| formula | symmetry | system | theory | theoretical energy band gap [eV] | lab value |
|---|---|---|---|---|---|
| trigonal GaIn3Se2S2 | P3m1 | under biaxial strain of -1.5% in the (0001) plane | PBE0@PBE | 2.1 | - |
| rhombohedral lead tin selenide (PbSnSe2) | R-3m | - | HSE03+SOC | 0.2 | - |
| cubic SrSnO3 | Pm-3m | on the lattice of CaSnO3 | optB88-vdW | 1.0 | unstrained SrSnO3 (orthorhombic perovskite, Pnma): band gap 4.27 eV (indirect) |
| trigonal thallium lithium indium chloride (Tl2LiInCl6) | P-3m1 | - | HSE06@PBE | 4.8 | - |